Relaxed structures from a DFT study of these cases:
- an O vacancy with added H near the interface of amorphous Al2O3 on amorphous SiO2
- an O vacancy near the interface of amorphous Al2O3 on amorphous SiO2

They can include metastable forms and reference structures, such as a clean host or a free molecule. Learned potentials proposed many of the starting structures, and made any amorphous part.

A periodic cell (Al52HO147Si35, charge +2, net moment 1 μB), relaxed in r2SCAN:
235
Lattice="11 0 0 0 11 0 0 0 24.3453" pbc="T T T"
O 4.542 2.398 0.007
Al 5.496 0.916 0.123
Al 2.845 2.961 0.198
H 7.736 8.531 0.179
O 4.174 8.752 0.219
Al 6.035 3.59 0.323
Si 8.895 5.105 0.286
O 1.263 2.117 0.352
O 3.453 6.147 0.625
O 2.681 10.595 0.629
Al 1.121 0.417 0.822
Al 10.676 2.882 0.824
O 7.651 4.299 1.011
O 8.26 8.655 0.988
Al 9.855 7.8 1.075
O 9.579 1.615 1.162
O 9.44 6.091 1.523
O 1.967 8.193 1.536
Al 4.174 9.86 1.73
O 5.12 0.379 1.778
O 2.848 3.499 1.891
O 5.52 4.025 1.968
Al 2.538 6.594 2.029
O 10.993 3.634 2.401
O 10.591 8.572 2.445
O 0.786 0.002 2.537
Al 8.575 1.338 2.516
O 5.709 8.642 2.484
Al 7.428 9.213 2.509
O 7.505 10.94 2.706
Al 7.15 4.207 2.847
Al 1.321 9.275 2.829
Al 10.299 5.237 2.888
O 1.303 5.633 2.851
Al 4.211 3.615 2.977
O 7.165 2.353 3.076
Al 1.595 3.821 3.145
O 3.145 9.871 3.173
Al 5.938 1.002 3.299
O 3.672 6.817 3.461
O 8.721 4.528 3.596
Al 5.415 7.265 3.568
O 8.296 8.303 3.73
Al 0.398 1.005 3.944
O 9.668 1.427 3.906
O 4.567 2.18 3.922
O 6.176 5.589 3.867
O 1.689 2.227 4.078
Al 10.209 8.046 4.144
O 3.122 4.315 4.292
O 10.197 6.31 4.275
O 1.005 8.526 4.408
O 5.494 10.828 4.631
Al 3.817 10.288 4.723
Al 3.056 5.988 4.954
Al 3.196 2.292 5.119
O 5.972 7.811 5.237
Al 9.338 2.422 5.332
Al 9.111 5.225 5.286
O 10.726 3.479 5.374
O 0.293 10.947 5.395
Al 7.888 8.284 5.463
O 3.416 8.806 5.594
O 2.997 0.543 5.674
Al 6.228 5.871 5.669
O 9.776 8.562 5.844
O 7.918 10.081 5.849
O 8.215 3.647 5.944
O 7.897 6.474 5.961
Al 1.715 8.353 5.974
O 4.421 6.196 6.13
O 1.905 6.608 6.24
Al 6.414 10.895 6.21
Al 9.644 10.432 6.262
Al 1.548 0.15 6.614
O 9.447 1.248 6.617
O 6.415 1.516 6.718
O 3.365 3.119 6.673
O 10.161 5.504 6.737
Al 4.632 8.17 6.677
O 5.946 4.477 6.806
Al 10.858 3.94 7.035
Al 7.006 3.069 7.088
O 5.723 9.529 7.097
Al 4.286 4.547 7.408
O 1.569 9.513 7.352
O 1.188 1.481 7.673
O 1.398 4.241 7.739
Al 9.719 6.711 7.864
Al 1.755 5.922 8.007
O 10 10.462 8.041
Al 10.405 1.275 8.264
Al 2.395 2.82 8.274
O 9.988 3.066 8.332
O 3.902 8.612 8.356
O 3.461 5.778 8.459
O 8.688 8.03 8.465
O 0.354 6.92 8.564
O 8.617 5.611 8.845
O 7.238 3.295 8.886
O 4.211 3.477 8.934
Al 5.601 9.413 8.881
Al 2.399 9.327 8.964
Al 8.857 9.663 9.099
O 7.215 10.255 9.192
Al 8.87 3.929 9.396
Al 7.668 6.966 9.46
O 6.11 7.782 9.597
O 4.961 10.932 9.613
Al 5.74 3.564 9.838
O 1.827 2.698 9.947
O 2.37 10.809 9.916
O 10.77 0.968 10.095
O 1.661 5.425 10.207
Al 3.617 5.29 10.257
O 1.87 8.178 10.279
Al 6.584 0.509 10.39
O 5.503 5.194 10.433
Al 0.63 6.874 10.359
O 8.215 1.156 10.712
O 9.44 9.802 10.712
Al 1.507 1.176 10.789
O 9.78 4.065 10.892
Si 9.563 0.349 11.091
O 5.824 2.294 11.053
Al 3.965 10.77 11.068
O 7.684 6.687 11.175
O 3.943 6.835 11.174
O 10.209 7.199 11.204
Al 1.376 3.886 11.298
Al 5.787 6.884 11.269
Si 2.867 7.961 11.629
O 3.218 4.095 11.674
O 3.6 9.304 11.913
O 5.76 10.837 11.859
O 3.021 0.942 12.017
O 7.542 3.879 12.09
O 0.836 2.264 12.186
Si 8.966 7.003 12.187
Si 9.114 4.2 12.377
Si 6.376 2.881 12.527
O 10.025 0.547 12.624
O 0.812 4.87 12.651
O 1.85 7.296 12.673
O 5.949 7.706 12.815
O 9.158 5.657 13.055
O 8.525 8.198 13.16
Si 10.661 1.888 13.29
O 5.263 3.804 13.26
Si 3.653 3.982 13.263
Si 6.046 0.189 13.424
O 6.837 1.62 13.423
O 9.625 3.097 13.404
Si 1.577 5.93 13.563
Si 3.184 1.071 13.658
Si 7.026 8.372 13.808
O 3.049 2.654 13.977
O 3.038 5.292 14
O 4.614 0.479 14.102
O 6.836 9.978 14.082
O 2.102 0.183 14.442
O 0.028 1.584 14.821
O 0.671 6.43 14.775
O 7.019 7.71 15.276
Si 1.04 0.6 15.598
Si 0.029 6.521 16.236
O 0.333 10.32 16.233
O 9.864 5.412 16.452
O 10.375 7.976 16.527
O 1.786 1.389 16.772
Si 6.917 7.853 16.871
O 1.232 6.297 17.282
O 5.458 7.324 17.314
Si 10.746 9.315 17.348
O 7.174 9.429 17.305
O 7.854 6.731 17.561
O 8.207 1.196 17.662
O 1.798 3.781 17.72
Si 8.885 5.515 17.745
O 8.214 4.025 17.962
O 3.28 8.36 18.024
Si 1.922 2.237 18.113
O 9.513 9.988 18.127
Si 8.027 10.588 18.106
Si 1.95 5.278 18.285
O 3.505 5.722 18.35
Si 4.295 7.143 18.372
O 0.768 8.954 18.542
Si 8.085 2.542 18.625
O 3.372 1.956 18.788
O 9.805 6.056 18.974
Si 2.26 8.999 19.09
O 0.824 1.758 19.238
O 6.644 2.306 19.367
O 2.666 10.512 19.394
O 7.326 10.741 19.579
O 1.205 5.311 19.738
O 9.185 2.517 19.847
Si 3.399 0.826 19.945
O 4.832 7.284 19.928
Si 6.425 0.932 20.214
O 4.897 0.48 20.32
Si 10.752 5.828 20.256
O 2.442 8.102 20.442
Si 0.895 1.468 20.843
O 9.866 4.806 21.136
Si 3.83 7.68 21.139
O 2.487 1.351 21.21
Si 9.679 3.237 21.219
O 0.011 7.038 21.263
O 0.127 0.147 21.362
O 0.13 2.649 21.642
O 6.778 1.194 21.759
O 4.462 8.948 21.952
O 3.763 6.488 22.259
O 9.967 9.097 22.302
O 8.554 2.992 22.373
Si 0.076 7.93 22.587
Si 10.314 10.618 22.666
Si 7.877 1.611 22.834
Si 6.633 6.248 22.91
O 1.594 8.428 22.901
O 8.949 0.44 22.96
O 2.896 4.205 23.348
Si 5.246 9.008 23.347
O 6.329 7.775 23.439
Si 3.766 5.511 23.538
O 8.11 5.934 23.476
O 5.514 5.102 23.623
O 5.875 10.432 23.672
O 10.59 7.277 23.976
O 0.166 10.568 24.036
O 6.946 1.979 24.179
O 10.109 4.191 24.204
Al 2.373 8.956 24.306

A periodic cell (Al52HO147Si35, net moment 1 μB), relaxed in r2SCAN:
235
Lattice="11 0 0 0 11 0 0 0 24.3453" pbc="T T T"
Al 5.285 0.971 0.16
Al 2.529 2.998 0.156
O 4.322 8.72 0.175
Al 6.234 3.844 0.261
Si 9.016 5.2 0.338
O 1.089 2.015 0.393
O 3.288 6.118 0.419
O 4.073 2.168 0.509
O 2.642 10.424 0.635
Al 1.117 0.281 0.818
H 6.275 6.749 0.819
Al 10.549 2.85 0.87
O 7.753 4.392 1.027
O 8.204 8.373 1.033
O 9.324 1.698 1.129
Al 9.954 7.783 1.174
O 9.59 6.083 1.614
O 2.06 8.071 1.588
O 5.23 0.202 1.756
O 2.666 3.68 1.818
Al 4.269 9.689 1.784
O 5.576 3.907 1.903
Al 2.545 6.389 1.972
Al 4.188 2.942 2.216
O 10.947 3.585 2.427
O 10.661 8.528 2.543
O 5.731 8.56 2.542
O 0.779 10.873 2.528
Al 8.537 1.304 2.577
Al 7.466 9.118 2.574
O 7.55 10.849 2.73
Al 7.109 4.174 2.945
O 1.262 5.604 2.933
Al 1.412 9.18 2.865
Al 10.341 5.194 2.974
O 7.137 2.287 3.164
Al 1.543 3.732 3.222
O 3.222 9.778 3.22
Al 5.957 0.895 3.308
O 3.675 6.639 3.392
O 8.736 4.468 3.631
Al 5.39 7.13 3.6
O 4.449 2.014 3.678
O 8.396 8.322 3.823
Al 0.386 0.866 3.933
O 9.676 1.365 3.918
O 1.677 2.034 3.931
O 6.285 5.567 3.9
O 10.18 6.282 4.33
Al 10.268 8.009 4.258
O 2.788 4.107 4.459
O 1.055 8.537 4.495
O 5.551 10.802 4.671
Al 3.876 10.239 4.787
Al 2.944 5.796 4.853
Al 3.161 2.348 5.014
O 5.98 7.778 5.212
Al 9.063 5.213 5.309
Al 9.405 2.375 5.36
O 10.843 3.353 5.387
O 0.265 10.88 5.437
Al 7.854 8.237 5.512
O 2.994 0.52 5.628
O 3.557 8.756 5.708
Al 6.178 5.912 5.8
O 4.352 5.772 5.886
O 7.987 10.037 5.884
O 8.302 3.619 5.98
O 7.918 6.463 6.009
Al 1.862 8.321 6.013
O 9.799 8.389 6.046
O 1.912 6.578 6.19
Al 6.502 10.924 6.225
Al 9.681 10.391 6.367
Al 1.578 0.139 6.602
O 9.469 1.217 6.668
O 6.506 1.548 6.687
O 3.477 2.965 6.703
O 10.186 5.471 6.714
O 6.039 4.49 6.944
Al 4.8 8.188 6.882
Al 10.919 3.938 7.009
Al 7.077 3.086 7.121
O 5.776 9.655 7.165
Al 4.296 4.548 7.299
O 1.623 9.509 7.366
Al 9.714 6.887 7.622
O 1.217 1.453 7.69
O 1.48 4.228 7.684
Al 1.774 5.931 7.922
O 10.049 10.466 8.129
Al 2.453 2.803 8.247
Al 10.447 1.295 8.292
O 10.054 3.094 8.336
O 3.487 5.857 8.368
O 0.363 6.956 8.46
O 8.685 8.107 8.489
O 3.967 8.779 8.501
O 8.631 5.685 8.744
O 7.316 3.28 8.927
O 4.21 3.607 8.978
Al 2.41 9.383 9.002
Al 5.644 9.557 8.95
Al 8.866 9.701 9.182
O 7.265 10.403 9.249
Al 8.927 4.038 9.33
Al 7.63 6.995 9.379
O 5.001 0.102 9.646
O 6.164 7.964 9.728
Al 5.795 3.646 9.813
O 1.864 2.727 9.932
O 2.375 10.864 9.95
O 10.776 1.023 10.141
Al 3.68 5.323 10.145
O 1.681 5.459 10.143
Al 0.615 6.896 10.232
O 1.856 8.202 10.285
Al 6.614 0.635 10.444
O 5.579 5.285 10.388
Al 1.52 1.232 10.799
O 9.453 9.861 10.793
O 8.234 1.225 10.88
O 9.762 4.145 10.87
O 5.857 2.395 11.074
O 7.736 6.718 11.124
O 3.956 6.847 11.145
Al 3.98 10.828 11.065
Si 9.588 0.407 11.165
O 10.277 7.261 11.193
Al 1.439 3.959 11.257
Al 5.816 6.965 11.254
Si 2.889 7.981 11.606
O 3.258 4.15 11.661
O 3.649 9.323 11.85
O 5.764 10.913 11.889
O 3.031 0.966 12.051
Si 9.001 7.061 12.13
O 0.883 2.354 12.184
O 7.555 3.964 12.18
Si 9.134 4.279 12.364
Si 6.392 2.952 12.559
O 0.858 4.957 12.601
O 10.12 0.606 12.682
O 1.946 7.388 12.759
O 5.977 7.726 12.835
O 9.209 5.737 13.036
O 8.55 8.249 13.124
Si 10.722 1.985 13.297
O 5.27 3.866 13.29
Si 3.663 4.026 13.252
Si 6.054 0.238 13.45
O 9.676 3.182 13.392
O 6.819 1.684 13.472
Si 1.608 5.991 13.552
Si 3.201 1.103 13.682
Si 7.065 8.41 13.796
O 3.075 2.69 13.983
O 3.042 5.315 14.018
O 4.62 0.495 14.149
O 6.856 10.017 14.088
O 2.109 0.225 14.476
O 0.091 1.712 14.841
O 0.675 6.426 14.779
O 7.08 7.749 15.273
Si 1.032 0.654 15.608
Si 0.013 6.541 16.225
O 0.249 10.394 16.207
O 9.829 5.457 16.467
O 10.378 8.01 16.492
O 1.78 1.372 16.828
Si 6.902 7.869 16.862
O 5.436 7.297 17.243
O 1.18 6.294 17.306
Si 10.721 9.351 17.322
O 7.13 9.45 17.31
O 7.839 6.772 17.596
O 8.239 1.215 17.674
O 1.671 3.758 17.786
Si 8.875 5.556 17.778
O 3.249 8.311 17.95
O 8.217 4.054 17.972
O 9.474 9.972 18.129
Si 7.999 10.606 18.107
Si 1.831 2.216 18.179
Si 1.889 5.267 18.308
O 3.459 5.677 18.29
Si 4.269 7.096 18.308
O 0.763 8.997 18.496
Si 8.053 2.57 18.625
O 3.264 1.977 18.897
O 9.787 6.082 19.018
Si 2.26 8.954 19.045
O 6.554 2.322 19.233
O 0.719 1.665 19.258
O 2.705 10.456 19.353
O 7.259 10.781 19.555
O 1.169 5.331 19.772
O 4.809 7.226 19.849
O 9.072 2.552 19.916
Si 3.325 0.783 19.99
Si 6.357 0.994 20.159
O 4.844 0.52 20.347
Si 10.721 5.846 20.318
O 2.419 8.021 20.366
Si 0.772 1.415 20.878
Si 3.8 7.549 21.086
O 2.353 1.198 21.248
O 9.809 4.824 21.177
Si 9.632 3.253 21.279
O 0.005 7.034 21.343
O 10.878 0.194 21.432
O 6.773 1.377 21.643
O 0.116 2.691 21.615
O 4.398 8.835 21.884
O 3.659 6.333 22.126
O 9.907 9.057 22.369
O 8.597 2.956 22.504
Si 0.104 7.97 22.646
Si 10.113 10.603 22.75
Si 7.748 1.635 22.861
O 1.613 8.526 22.887
O 8.683 0.343 23.031
O 2.729 4.093 23.222
O 6.612 8.35 23.23
Si 5.221 9.186 23.201
O 5.451 10.747 23.349
Si 3.75 5.333 23.412
O 5.284 4.78 23.543
O 8.274 6.285 23.707
O 6.679 2.091 24.101
O 10.746 7.337 24.081
O 10.958 10.602 24.11
O 10.165 4.225 24.209
Si 7.284 7.412 24.337
Al 2.487 8.755 24.334

A periodic cell (Al52HO147Si35, charge -1), relaxed in r2SCAN:
235
Lattice="11 0 0 0 11 0 0 0 24.3453" pbc="T T T"
Al 5.25 0.926 0.114
Al 2.466 2.947 0.113
O 4.381 8.661 0.145
Al 6.119 3.861 0.24
Si 8.958 5.164 0.317
O 1.048 1.93 0.361
O 4.001 2.092 0.411
O 2.64 10.254 0.597
H 6.21 6.746 0.726
Al 1.149 0.161 0.759
Al 10.506 2.761 0.878
O 7.655 4.41 0.984
O 9.24 1.65 1.137
O 8.153 8.322 1.084
Al 9.913 7.766 1.177
O 9.559 6.052 1.57
O 5.182 0.184 1.728
O 2.077 8.035 1.657
Al 4.146 9.655 1.735
O 2.652 3.577 1.782
O 5.585 3.668 1.894
Al 2.663 6.345 1.964
Al 4.144 2.787 2.159
O 10.909 3.483 2.438
O 0.745 10.829 2.489
Al 8.516 1.217 2.607
O 5.628 8.495 2.604
O 10.611 8.487 2.561
O 1.223 5.519 2.72
Al 7.345 9.015 2.654
O 7.503 10.771 2.749
Al 5.011 6.662 2.821
Al 7.083 4.102 2.932
Al 10.371 5.163 2.886
Al 1.388 9.133 2.873
O 7.152 2.217 3.239
Al 1.535 3.725 3.171
O 3.15 9.861 3.214
Al 5.952 0.843 3.281
O 8.719 4.447 3.583
O 4.404 1.954 3.682
O 3.407 6.84 3.712
O 6.164 5.518 3.841
Al 0.398 0.829 3.898
O 9.673 1.295 3.941
O 1.671 2.014 3.914
O 8.331 8.315 3.942
O 10.237 6.225 4.283
Al 10.217 7.96 4.262
O 2.699 4.121 4.496
O 0.977 8.552 4.529
Al 3.855 10.323 4.727
O 5.563 10.799 4.693
Al 3.133 2.371 5.012
Al 2.947 5.783 4.994
Al 9.112 5.164 5.251
Al 9.43 2.339 5.362
O 10.867 3.313 5.412
O 0.265 10.881 5.461
O 2.989 0.566 5.648
Al 6.158 5.893 5.673
Al 7.85 8.171 5.662
O 3.535 8.887 5.713
O 7.941 6.343 5.864
O 8.357 3.6 5.975
O 4.368 5.693 5.968
Al 1.872 8.332 5.986
O 7.982 10.007 6.018
O 6.071 7.715 6.053
O 9.79 8.301 6.121
Al 6.522 10.995 6.224
O 1.942 6.619 6.308
Al 9.687 10.402 6.398
Al 1.589 0.141 6.606
O 9.479 1.214 6.708
O 6.547 1.614 6.688
O 3.51 2.968 6.73
O 10.223 5.476 6.699
Al 4.745 8.496 6.891
Al 10.952 3.951 7.007
O 6.121 4.559 7.017
Al 7.132 3.138 7.127
Al 4.368 4.524 7.342
O 5.668 9.934 7.283
O 1.647 9.513 7.391
Al 9.804 6.921 7.582
O 1.245 1.444 7.723
O 1.507 4.237 7.714
Al 1.833 5.933 7.991
Al 2.472 2.799 8.242
O 10.089 10.47 8.161
Al 10.476 1.305 8.301
O 10.108 3.103 8.358
O 3.552 5.843 8.431
O 0.396 6.946 8.508
O 8.752 8.109 8.517
O 4.001 8.749 8.541
O 8.68 5.684 8.743
O 7.376 3.268 8.959
O 4.276 3.592 9.025
Al 2.427 9.381 9.014
Al 5.699 9.589 9.017
Al 8.925 9.699 9.218
Al 8.975 4.046 9.332
Al 7.737 6.991 9.407
O 7.312 10.367 9.369
O 6.208 7.894 9.64
O 5.042 0.104 9.732
Al 5.862 3.631 9.839
O 1.918 2.728 9.949
O 2.413 10.85 9.99
O 10.809 1.038 10.167
Al 3.744 5.293 10.175
O 1.722 5.456 10.173
Al 0.653 6.892 10.264
O 1.902 8.196 10.308
O 5.639 5.262 10.446
Al 6.654 0.633 10.528
Al 1.555 1.234 10.808
O 9.534 9.859 10.824
O 9.762 4.162 10.895
O 8.275 1.211 10.96
O 5.912 2.398 11.127
O 7.791 6.746 11.147
Al 4.004 10.822 11.12
Si 9.643 0.405 11.201
O 4.009 6.84 11.16
Al 5.867 6.954 11.238
O 10.333 7.27 11.242
Al 1.485 3.957 11.271
Si 2.935 7.966 11.622
O 3.293 4.147 11.702
O 3.689 9.309 11.888
O 5.79 10.919 11.965
O 3.063 0.965 12.095
O 0.924 2.365 12.195
Si 9.051 7.078 12.165
O 7.572 3.989 12.26
Si 9.156 4.292 12.393
Si 6.418 2.964 12.616
O 0.882 4.95 12.613
O 10.187 0.605 12.716
O 1.99 7.372 12.774
O 6.028 7.769 12.798
O 9.241 5.751 13.069
O 8.597 8.278 13.14
Si 10.768 2.001 13.312
O 5.285 3.864 13.348
Si 3.679 4.022 13.297
O 9.711 3.188 13.405
Si 6.079 0.251 13.519
O 6.84 1.698 13.54
Si 1.62 5.987 13.569
Si 3.224 1.099 13.725
Si 7.103 8.428 13.792
O 3.09 2.686 14.026
O 3.044 5.306 14.062
O 6.891 10.025 14.139
O 4.641 0.5 14.214
O 2.124 0.213 14.498
O 0.658 6.438 14.766
O 0.138 1.749 14.857
O 7.115 7.723 15.245
Si 1.046 0.662 15.623
Si 10.97 6.557 16.203
O 0.226 10.416 16.197
O 9.775 5.485 16.435
O 10.344 8.032 16.454
O 1.803 1.366 16.841
Si 6.875 7.866 16.825
O 5.381 7.317 17.12
O 1.128 6.308 17.288
O 7.101 9.448 17.267
Si 10.691 9.363 17.3
O 8.21 1.216 17.634
O 7.775 6.765 17.598
O 1.663 3.775 17.748
Si 8.835 5.564 17.763
O 8.187 4.056 17.94
O 3.209 8.356 17.86
O 9.438 9.976 18.1
Si 7.964 10.608 18.071
Si 1.822 2.241 18.177
O 3.418 5.719 18.236
Si 4.231 7.138 18.213
Si 1.854 5.286 18.284
O 0.732 9.004 18.469
Si 8.021 2.569 18.594
O 3.248 2.015 18.909
O 9.76 6.099 18.986
Si 2.24 8.977 18.993
O 0.698 1.695 19.237
O 6.515 2.313 19.18
O 2.665 10.486 19.298
O 7.218 10.777 19.51
O 1.129 5.33 19.74
O 4.823 7.292 19.723
O 9.04 2.551 19.879
Si 3.291 0.793 19.977
Si 6.32 0.991 20.12
O 4.811 0.502 20.308
Si 10.686 5.858 20.301
O 2.428 8.028 20.288
Si 0.737 1.435 20.861
Si 3.813 7.519 20.988
O 9.754 4.831 21.129
O 2.317 1.202 21.23
Si 9.591 3.26 21.25
O 10.979 7.033 21.327
O 10.828 0.227 21.395
O 6.743 1.393 21.588
O 0.085 2.723 21.579
O 3.648 6.183 21.856
O 4.42 8.731 21.866
O 9.885 9.073 22.284
O 8.548 2.963 22.456
Si 0.088 8.003 22.621
Si 10.071 10.608 22.715
Si 7.697 1.643 22.828
O 1.596 8.539 22.837
O 8.638 0.355 22.982
O 2.599 4.09 23.209
O 6.674 8.389 23.182
Si 5.236 9.153 23.179
Si 3.565 5.384 23.287
O 5.426 10.728 23.275
O 5.076 4.838 23.633
O 8.267 6.275 23.672
O 6.611 2.103 24.033
O 10.702 7.406 24.063
O 10.904 10.596 24.071
O 10.09 4.147 24.224
O 2.851 6.437 24.332
Si 7.273 7.412 24.307
Al 2.531 8.359 24.297

A periodic cell (Al52HO147Si35, charge +3), relaxed in r2SCAN:
235
Lattice="11 0 0 0 11 0 0 0 24.3453" pbc="T T T"
O 4.545 2.396 -0.002
Al 5.48 0.894 0.113
Al 2.842 2.95 0.211
O 4.172 8.737 0.195
H 8.128 9.215 0.154
Si 8.939 5.103 0.296
O 1.266 2.106 0.36
Al 6.041 3.513 0.354
O 3.421 6.157 0.609
O 2.707 10.598 0.615
Al 1.143 0.407 0.834
Al 10.684 2.869 0.835
O 7.627 4.349 0.96
O 8.281 8.712 0.967
O 9.556 1.627 1.147
Al 9.872 7.814 1.091
O 9.415 6.107 1.527
O 1.98 8.208 1.54
Al 4.185 9.834 1.741
O 5.122 0.362 1.763
O 2.852 3.518 1.886
O 5.512 4.049 1.95
Al 2.52 6.603 2.046
O 10.987 3.626 2.405
O 0.797 0.001 2.54
Al 8.572 1.35 2.519
O 5.704 8.627 2.457
O 10.619 8.563 2.458
Al 7.424 9.225 2.518
O 7.499 10.951 2.694
O 1.27 5.633 2.808
Al 7.135 4.225 2.867
Al 10.302 5.237 2.896
Al 1.337 9.276 2.857
O 7.149 2.369 3.034
Al 4.208 3.65 2.989
Al 1.592 3.827 3.151
O 3.153 9.865 3.176
Al 5.926 1.01 3.295
O 3.661 6.818 3.462
O 8.714 4.542 3.574
Al 5.404 7.272 3.583
O 8.295 8.28 3.696
Al 0.4 1.008 3.949
O 9.67 1.44 3.899
O 4.565 2.197 3.907
O 6.151 5.578 3.862
O 1.693 2.232 4.072
Al 10.23 8.038 4.155
O 3.106 4.344 4.281
O 10.206 6.302 4.281
O 1.026 8.507 4.423
O 5.49 10.828 4.616
Al 3.82 10.277 4.735
Al 3.067 6 4.992
Al 3.197 2.278 5.12
O 5.983 7.825 5.217
Al 9.346 2.422 5.342
Al 9.119 5.219 5.297
O 10.718 3.503 5.368
Al 7.894 8.279 5.443
O 0.298 10.943 5.387
O 3.421 8.794 5.598
O 2.995 0.536 5.668
Al 6.231 5.868 5.673
O 9.771 8.574 5.819
O 7.917 10.082 5.816
O 8.209 3.644 5.924
O 7.896 6.468 5.934
Al 1.722 8.34 6.001
O 4.442 6.219 6.137
Al 6.419 10.889 6.203
O 1.917 6.601 6.274
Al 9.64 10.431 6.258
Al 1.547 0.143 6.617
O 9.455 1.244 6.612
O 6.42 1.518 6.681
O 3.364 3.122 6.655
Al 4.634 8.166 6.694
O 5.947 4.467 6.79
O 10.155 5.507 6.753
Al 10.869 3.946 7.042
Al 7.01 3.063 7.083
O 5.729 9.527 7.095
Al 4.299 4.517 7.422
O 1.574 9.513 7.36
O 1.192 1.48 7.666
O 1.409 4.234 7.744
Al 9.736 6.686 7.919
O 10.002 10.457 8.034
Al 1.772 5.903 8.075
Al 10.412 1.27 8.27
Al 2.407 2.807 8.276
O 9.989 3.062 8.325
O 3.907 8.61 8.359
O 3.493 5.752 8.472
O 8.697 8.017 8.47
O 0.366 6.919 8.591
O 7.24 3.283 8.879
O 4.234 3.424 8.912
O 8.613 5.596 8.864
Al 5.615 9.413 8.886
Al 2.409 9.333 8.975
Al 8.869 9.653 9.104
O 7.229 10.251 9.188
Al 8.871 3.91 9.407
Al 7.668 6.961 9.469
O 6.112 7.778 9.598
O 4.975 10.928 9.617
Al 5.744 3.55 9.84
O 1.833 2.7 9.945
O 2.385 10.816 9.917
O 10.785 0.964 10.093
O 1.678 5.436 10.19
Al 3.631 5.303 10.28
O 1.884 8.187 10.289
Al 6.6 0.506 10.394
O 5.504 5.185 10.433
Al 0.644 6.886 10.394
O 8.232 1.158 10.702
O 9.454 9.8 10.714
Al 1.521 1.178 10.793
O 9.799 4.06 10.891
Si 9.576 0.349 11.092
O 5.835 2.285 11.056
Al 3.982 10.775 11.076
O 7.683 6.689 11.184
O 3.954 6.844 11.187
O 10.204 7.203 11.208
Al 1.378 3.885 11.293
Al 5.795 6.886 11.28
Si 2.878 7.973 11.643
O 3.221 4.099 11.672
O 3.607 9.316 11.93
O 5.777 10.834 11.864
O 3.034 0.95 12.017
O 7.554 3.876 12.073
O 0.845 2.27 12.184
Si 8.966 7.004 12.197
Si 9.123 4.201 12.374
Si 6.389 2.881 12.526
O 10.038 0.551 12.624
O 0.815 4.885 12.633
O 1.846 7.298 12.667
O 5.95 7.714 12.821
O 9.162 5.655 13.056
O 8.528 8.197 13.173
Si 10.67 1.895 13.288
O 5.272 3.809 13.252
Si 3.663 3.983 13.262
Si 6.059 0.193 13.43
O 6.851 1.624 13.426
O 9.63 3.1 13.404
Si 1.582 5.93 13.561
Si 3.196 1.075 13.658
Si 7.028 8.377 13.816
O 3.058 2.658 13.98
O 3.043 5.295 13.994
O 4.625 0.485 14.103
O 6.844 9.981 14.095
O 2.111 0.184 14.438
O 0.047 1.605 14.819
O 0.679 6.416 14.781
O 7.011 7.707 15.282
Si 1.042 0.598 15.584
Si 0.02 6.513 16.233
O 0.303 10.32 16.191
O 9.851 5.407 16.452
O 10.364 7.967 16.515
O 1.786 1.355 16.784
Si 6.901 7.846 16.873
O 1.206 6.286 17.301
O 5.448 7.297 17.319
Si 10.722 9.323 17.311
O 7.137 9.423 17.318
O 7.846 6.734 17.572
O 8.177 1.196 17.665
O 1.775 3.761 17.732
Si 8.87 5.511 17.74
O 8.198 4.022 17.966
O 3.262 8.341 18.008
Si 1.914 2.215 18.116
O 9.488 9.988 18.098
Si 8.001 10.584 18.098
Si 1.927 5.259 18.291
O 3.483 5.704 18.364
Si 4.274 7.124 18.361
O 0.75 8.992 18.51
Si 8.069 2.54 18.623
O 3.362 1.948 18.804
O 9.783 6.035 18.985
Si 2.237 9 19.055
O 0.817 1.726 19.243
O 6.634 2.311 19.387
O 2.692 10.489 19.402
O 7.314 10.737 19.582
O 1.188 5.292 19.754
O 9.171 2.509 19.854
O 4.798 7.281 19.932
Si 3.398 0.815 19.954
Si 6.424 0.931 20.221
Si 10.732 5.808 20.257
O 4.894 0.493 20.363
O 2.377 8.086 20.41
Si 0.891 1.449 20.845
Si 3.764 7.687 21.103
O 2.477 1.322 21.223
Si 9.68 3.22 21.218
O 9.851 4.793 21.158
O 10.979 7.021 21.27
O 0.11 0.134 21.379
O 0.132 2.636 21.642
O 6.802 1.182 21.768
O 4.37 8.975 21.919
O 3.722 6.491 22.236
O 9.954 9.079 22.348
O 8.583 2.962 22.407
Si 0.062 7.902 22.594
Si 10.322 10.602 22.686
Si 7.893 1.584 22.849
O 1.586 8.385 22.912
O 8.937 0.388 23.019
O 2.87 4.181 23.333
O 6.254 7.774 23.261
Si 5.17 9.05 23.29
O 8.138 5.944 23.434
Si 6.614 6.274 23.396
Si 3.632 5.54 23.511
O 5.513 5.116 23.613
O 5.879 10.422 23.634
O 10.572 7.245 23.986
O 0.188 10.542 24.053
O 6.945 1.948 24.194
O 10.14 4.195 24.207
Al 2.351 8.966 24.307
